Simulation summary

amorphous 5:1:3 indium-gallium-zinc oxide, In atom (bonded to 5 O; to 6 O without the defect; 3.48 Å from the defect) at interstitial H (charge -1; as H on metal; nearest metals In at 1.8 Å, Zn at 1.9 Å, In at 2.3 Å, Ga at 2.5 Å and Zn at 3.4 Å)
functional: HSE06 on r²SCAN geometries
remark: such values missed their lab check, which had only other elements; a learned potential made the glass; usually not the lowest form at this charge
¹¹⁵In NQCC (C_Q): 166 MHz

amorphous ternary oxide containing indium and zinc in a mole ratio of 1 to 1, In atom (bonded to 5 O at 2.06 to 2.21 Å) (the higher in coupling of 2 such), pristine structure from quench run 2
functional: HSE06 on r²SCAN geometries
remark: such values missed their lab check, which had only other elements; a learned potential made the glass
¹¹⁵In NQCC (C_Q): 267 MHz

amorphous InGaZnO4, In atom (with a share of the trapped electrons; neighbours O at 2.19 and 2.36 Å; nearest metal Zn at 3.13 Å; 3.46 Å from the defect) at interstitial H (charge -1; as a hydroxyl; nearest metals Zn at 2.4 Å, Ga at 2.7 Å, In at 2.8 Å, In at 2.9 Å and Zn at 3.3 Å)
functional: DFT-r2SCAN
remark: such values missed their lab check, which had only other elements; a learned potential made the glass; metals trap two of the electrons, and in HSE06 such forms are almost never as stable as charge +1; includes a lasting rearrangement of the glass
¹¹⁵In NQCC (C_Q): -311 MHz
EFG asymmetry parameter η: 0.71

amorphous ternary oxide containing indium and zinc in a mole ratio of 1 to 5, In atom (bonded to 6 O; 3.72 Å from the defect) at an O vacancy holding one H (charge +1; as H on metal; the missing O was bonded to 4 Zn; nearest metals Zn at 1.8 Å, Zn at 1.8 Å, Zn at 2.4 Å, Zn at 2.9 Å and Zn at 3.1 Å)
functional: HSE06 on r²SCAN geometries
remark: such values missed their lab check, which had only other elements; a learned potential made the glass
¹¹⁵In NQCC (C_Q): 199 MHz

amorphous 2:3:1 indium-gallium-zinc oxide, In atom (bonded to 6 O at 2.09 to 2.37 Å), pristine structure from quench run 1
functional: HSE06 on r²SCAN geometries
remark: such values missed their lab check, which had only other elements; a learned potential made the glass
¹¹⁵In NQCC (C_Q): 215 MHz

amorphous In-Ga-Zn oxide (In:Ga:Zn = 3:1:2), In atom (bonded to 6 O at 2.10 to 2.59 Å), defect-free, quenched sample 1
functional: HSE06 on r²SCAN geometries
remark: such values missed their lab check, which had only other elements; a learned potential made the glass
¹¹⁵In NQCC (C_Q): -263 MHz

amorphous ternary oxide containing indium and gallium in a mole ratio of 3 to 1, In atom (bonded to 5 O; to 6 O without the defect; 2.32 Å from the defect) at an O vacancy (charge +2; the missing O was bonded to 3 In and 1 Ga; nearest metals In at 2.2 Å, Ga at 2.3 Å, In at 2.3 Å, In at 2.8 Å and Ga at 3.1 Å)
functional: LAK on r²SCAN geometries
remark: such values missed their lab check, which had only other elements; a learned potential made the glass; the sign means little, as η is near 1
¹¹⁵In NQCC (C_Q): 342 MHz

amorphous ternary oxide containing indium and gallium in a mole ratio of 1 to 1, In atom (bonded to 6 O; 2.66 Å from the defect) at interstitial H (charge +1; as a hydroxyl; nearest metals In at 2.7 Å, In at 2.7 Å, Ga at 2.8 Å, In at 2.8 Å and In at 2.9 Å)
functional: LAK on r²SCAN geometries
remark: such values missed their lab check, which had only other elements; a learned potential made the glass; includes a lasting rearrangement of the glass
¹¹⁵In NQCC (C_Q): -220 MHz

amorphous 1:1:4 indium-gallium-zinc oxide, In atom (bonded to 5 O; 3.81 Å from the defect) at an O vacancy (charge 0; the missing O was bonded to 2 In and 2 Zn; nearest metals In at 1.8 Å, In at 2.2 Å, Zn at 2.4 Å, Zn at 3.0 Å and Zn at 3.4 Å)
functional: DFT-r2SCAN
remark: such values missed their lab check, which had only other elements; a learned potential made the glass; it may ionize in a larger cell
¹¹⁵In NQCC (C_Q): -187 MHz
EFG asymmetry parameter η: 0.72

amorphous 10:1:1 indium-gallium-zinc oxide, In atom (bonded to 5 O; 3.21 Å from the defect) at interstitial H (charge +1; as a hydroxyl; nearest metals In at 2.6 Å, In at 2.7 Å, In at 2.8 Å, Ga at 3.0 Å and In at 3.2 Å)
functional: LAK on r²SCAN geometries
remark: such values missed their lab check, which had only other elements; a learned potential made the glass
¹¹⁵In NQCC (C_Q): -136 MHz

amorphous In2O3, In atom (neighbours O at 2.09, 2.15, 2.21, 2.30 and 2.49 Å; H at 1.75 Å; nearest metal In at 3.12 Å; 1.75 Å from the defect) at interstitial H (charge -1; as H on metal; nearest metals In at 1.8 Å, In at 2.3 Å, In at 2.5 Å, In at 2.5 Å and In at 3.2 Å)
functional: HSE06 on r²SCAN geometries
remark: such values missed their lab check, which had only other elements; a learned potential made the glass; usually not the lowest form at this charge
¹¹⁵In NQCC (C_Q): -358 MHz
EFG asymmetry parameter η: 0.33

amorphous 2:1:1 indium-gallium-zinc oxide, In atom (bonded to 6 O; 3.80 Å from the defect) at an O vacancy holding one H (charge +1; as H on metal; the missing O was bonded to 1 In and 2 Ga; nearest metals Ga at 1.8 Å, In at 2.0 Å, Ga at 2.7 Å, Zn at 3.2 Å and In at 3.3 Å)
functional: DFT-r2SCAN
remark: such values missed their lab check, which had only other elements; a learned potential made the glass
¹¹⁵In NQCC (C_Q): -107 MHz
EFG asymmetry parameter η: 0.07